Calculated properties

r2SCAN meta-GGA predicts that zb-AlN:Sr,Ge with Sr on 8.33% and Ge on 8.33% of cation sites (fully relaxed, single Al40Sr4Ge4N48 SQS) (remark: not checked against measurements) has an energy relative to the wurtzite phase of 27.4 meV per formula unit.
DFT (PBEsol) predicts that zb-AlN:Li,Hf with Li on 8.33% and Hf on 16.7% of cation sites (fully relaxed, single Al36Hf8Li4N48 SQS) (remark: not checked against measurements) has an energy relative to the wurtzite phase of 117.7 meV per formula unit.